Relaxed structures from a DFT study of the aqueous equilibrium [Mn(C2H4NO2)(H2O)4]⁺ ⇌ [Mn(C2H4NO2)(OH)(H2O)3] + H⁺; ligand, in any protonation state: glycinate

They can include metastable forms and fragments. Learned potentials proposed many of the starting structures.

A dissolved species (2 C, 9 H, 1 Mn, 1 N and 5 O atoms, sextet), relaxed in B3LYP-D4 in a continuum of water:
18
pbc="F F F"
Mn 0.089 -0.573 0.62
N -0.991 1.095 -0.452
C -1.018 0.784 -1.889
C 0.163 -0.095 -2.319
O 0.434 -0.169 -3.534
O 0.78 -0.734 -1.399
H -0.465 1.957 -0.287
H -1.936 1.271 -0.107
H -1.042 1.685 -2.521
H -1.929 0.205 -2.111
O 0.879 0.934 2.068
O -1.215 -1.839 1.437
O 1.931 -1.763 1.145
H 1.296 0.589 2.874
H 0.266 1.624 2.37
H -2.149 -1.628 1.303
H 2.758 -1.493 0.716
H 2.15 -1.851 2.087

A dissolved species (2 C, 11 H, 1 Mn, 1 N and 6 O atoms, sextet), relaxed in B3LYP-D4 in a continuum of water:
21
pbc="F F F"
Mn -0.351 0.311 -0.502
N 1.486 -0.892 0.083
C 1.05 -2.13 0.744
C -0.3 -1.978 1.459
O -1.037 -0.993 1.123
O -0.615 -2.847 2.301
H 2.023 -0.313 0.733
H 2.115 -1.106 -0.693
H 0.905 -2.909 -0.021
H 1.79 -2.516 1.463
O -0.986 -0.581 -2.221
O 0.864 1.909 -1.617
O 0.203 1.792 1.229
O -2.274 1.556 -0.486
H -0.479 -1.362 -2.482
H 0.885 2.801 -1.235
H 0.598 2.034 -2.542
H -0.048 2.722 1.109
H -0.202 1.531 2.071
H -2.59 1.85 0.383
H -3.038 1.122 -0.899

A dissolved species (2 C, 13 H, 1 Mn, 1 N and 7 O atoms, sextet), relaxed in B3LYP-D4 in a continuum of water:
24
pbc="F F F"
Mn -0.825 0.218 0.269
N 1.096 0.91 -0.726
C 1.768 0.209 -1.834
C 2.288 -1.198 -1.506
O 3.207 -1.638 -2.231
O 1.735 -1.86 -0.566
H 0.843 1.844 -1.058
H 1.773 1.073 0.025
H 2.613 0.793 -2.23
H 1.046 0.086 -2.658
O -2.042 1.661 -0.529
O -0.627 2.192 1.678
O -2.46 -0.618 1.614
O -0.957 -1.655 -0.949
O 0.544 -0.958 1.655
H -2.989 1.47 -0.558
H -1.345 2.407 1.033
H -1.069 2.109 2.538
H -3.153 0.014 1.862
H -2.152 -1.001 2.451
H -1.514 -2.355 -0.574
H -0.027 -1.984 -0.894
H 1.151 -1.305 0.948
H 1.097 -0.414 2.237

A dissolved species (2 C, 7 H, 1 Mn, 1 N and 4 O atoms, sextet), relaxed in B3LYP-D4 in a continuum of water:
15
pbc="F F F"
Mn 0.077 -0.343 1.17
N 0.673 -0.312 -0.95
C 0.553 1.074 -1.441
C -0.429 1.914 -0.614
O -0.741 1.476 0.551
O -0.839 2.986 -1.092
H 0.022 -0.922 -1.454
H 1.607 -0.679 -1.145
H 1.533 1.569 -1.351
H 0.259 1.119 -2.5
O 1.096 -0.614 2.812
O -1.688 -1.623 1.198
H 1.671 -1.392 2.848
H -2.183 -1.747 0.372
H -1.61 -2.506 1.594

A dissolved species with 12 outer waters (2 C, 35 H, 1 Mn, 1 N and 18 O atoms, sextet), relaxed in B3LYP-D4 in a continuum of water:
57
pbc="F F F"
Mn 0.486 -0.022 -0.635
N 2.183 -1.362 0.11
C 1.668 -2.528 0.831
C 0.285 -2.28 1.429
O -0.388 -1.302 0.98
O -0.128 -3.077 2.31
H 2.744 -0.777 0.736
H 2.803 -1.655 -0.646
H 1.547 -3.369 0.13
H 2.341 -2.873 1.632
O -0.218 -1.137 -2.262
O 2.033 1.08 -1.761
O 0.721 1.507 1.115
O -1.398 1.264 -0.896
H 0.137 -2.034 -2.333
H 2.656 1.647 -1.243
H 1.754 1.607 -2.548
H 0.89 2.424 0.782
H -0.158 1.562 1.55
H -1.762 1.485 -0.008
H -2.072 0.704 -1.362
O -0.471 3.625 -2.004
H 0.059 3.303 -2.766
H -0.883 2.803 -1.646
O 1.219 3.987 0.063
H 0.974 4.779 0.564
H 0.609 3.951 -0.725
O -2.816 -0.59 -2.25
H -1.891 -0.972 -2.268
H -3.319 -1.101 -1.576
O -2.374 -2.761 3.827
H -2.081 -2.446 4.695
H -1.543 -2.877 3.3
O 3.65 2.653 -0.19
H 3.644 2.09 0.617
H 2.9 3.273 -0.055
O -4.316 -1.835 -0.248
H -4.249 -2.801 -0.228
H -3.837 -1.528 0.563
O -1.98 1.68 1.778
H -2.503 2.384 2.187
H -2.438 0.826 1.98
O 3.234 0.915 1.991
H 2.272 1.106 1.885
H 3.455 1.172 2.898
O -0.237 0.07 -4.567
H -0.227 -0.425 -3.677
H -1.175 0.178 -4.787
O 1.015 2.347 -3.966
H 1.573 2.647 -4.699
H 0.531 1.534 -4.287
O -2.874 -0.871 1.862
H -2.911 -1.43 2.671
H -1.961 -1.067 1.511
O 1.328 -5.242 3.153
H 0.808 -4.461 2.841
H 0.688 -5.784 3.638

A dissolved species with 12 outer waters (2 C, 33 H, 1 Mn, 1 N and 17 O atoms, sextet), relaxed in B3LYP-D4 in a continuum of water:
54
pbc="F F F"
Mn 0.148 0.45 0.02
N -0.307 2.335 -1.069
C -0.384 2.133 -2.522
C -0.479 0.659 -2.914
O -0.738 0.382 -4.11
O -0.26 -0.213 -2.014
H 0.363 3.071 -0.844
H -1.217 2.647 -0.703
H 0.529 2.517 -3.004
H -1.233 2.667 -2.975
O 0.379 1.758 1.883
O -1.294 -0.607 1.036
O 2.1 -0.409 0.087
H 0.83 1.245 2.602
H -0.547 1.881 2.193
H -1.856 -1.179 0.494
H 2.731 0.067 0.689
H 2.086 -1.357 0.405
O 1.935 -2.895 1.071
H 1.276 -2.652 1.767
H 1.439 -3.465 0.435
O -1.127 2.275 -6.059
H -2.052 2.174 -6.328
H -1.004 1.614 -5.334
O 1.658 0.165 3.668
H 1.106 -0.643 3.476
H 1.567 0.34 4.617
O -0.86 -2.181 -5.069
H -0.823 -1.245 -4.745
H -0.432 -2.164 -5.938
O 3.657 0.949 1.852
H 3.363 1.86 1.624
H 3.081 0.689 2.603
O -2.344 1.454 2.237
H -2.869 1.249 3.023
H -2.074 0.571 1.82
O 0.728 -2.643 -2.803
H 0.245 -2.728 -3.654
H 0.398 -1.777 -2.463
O 0.575 -4.429 -0.791
H 0.559 -3.811 -1.569
H -0.354 -4.544 -0.541
O 2.449 3.371 1.072
H 1.603 2.966 1.371
H 2.573 4.147 1.639
O 0.129 -1.877 2.853
H -0.487 -1.437 2.186
H -0.432 -2.409 3.461
O -3.03 3.003 0.076
H -3.119 3.925 0.362
H -2.865 2.495 0.906
O -1.38 -3.424 4.615
H -1.941 -4.07 4.157
H -2 -2.9 5.147
